DFT results

DFT-r2SCAN gives a technetium substitutional on gallium in monoclinic InGaZnO4 (P2/m) (ordered-cation model, ground-state structure for each q) (remark: the supercell may bias an open shell's anisotropy; not checked against measurements) a lowest principal elastic dipole moment at charge 0 (positive sign: defect expands the lattice) of 5.5 eV, a second-largest principal component of the elastic dipole tensor for charge state 0 (positive if the defect expands the lattice) of 6.7 eV and an elastic dipole tensor, max. principal value (q = 0, > 0 for expansion) of 11.7 eV.

DD-r2SCAN predicts that C on Si's site next to interstitial C in diamond cubic Si (Fd-3m) (in its lowest form at each charge) has a minimum eigenvalue of the elastic dipole tensor P(q = -1), electron chemical potential at the VBM (positive for a defect that expands the host) of -11.6 eV, a second-largest principal value of the elastic dipole tensor Pij at q = -1 with the Fermi level at the valence band edge (positive sign for expansion) of -11.4 eV and a largest principal value of the elastic dipole tensor in charge state -1 with the Fermi level at the VBM (positive for lattice expansion) of 6.7 eV.

DD-r2SCAN gives C on O's site next to Mg on Hf's site in HfO2 (Pca21) (in its lowest form at each charge) (remark: not checked against measurements) a minimum eigenvalue of the elastic dipole tensor P(q = +4), electron chemical potential at the VBM (positive for a defect that expands the host) of -3.3 eV, a second-largest principal value of the elastic dipole tensor Pij at q = +4 with the Fermi level at the valence band edge (positive sign for expansion) of 8.2 eV and a largest principal value of the elastic dipole tensor in charge state +4 with the Fermi level at the VBM (positive for lattice expansion) of 20.6 eV.

DFT-HSE06 predicts that a P_C center in 4H-carborundum (in its lowest form at each charge) (remark: not checked against measurements) has a minimum eigenvalue of the elastic dipole tensor P(q = +1), electron chemical potential at the VBM (positive for a defect that expands the host) of 13.9 eV, a second-largest principal value of the elastic dipole tensor Pij at q = +1 with the Fermi level at the valence band edge (positive sign for expansion) of 18.1 eV and a largest principal value of the elastic dipole tensor in charge state +1 with the Fermi level at the VBM (positive for lattice expansion) of 18.1 eV.